The band of the rock of NH2 bonded to Si (mixed with the Si-N stretch of NH2 bonded to Si; the lower in wavenumber of 2 such; 3 modes per cell) at the reacting site after the step N-H* + MoO2Cl2 → N-MoO2Cl* + HCl on fully passivated Si(100)-2×1 with one NH2 on each dimer atom along one side of the row and one H on each along the other (cell area 1.2 nm²) was studied in DFT-PBEsol (remark: not checked against measurements; the product may have lower forms; rough, from few k-points), where its infrared intensity (per cell, summed over both in-plane directions) equals 170 km/mol.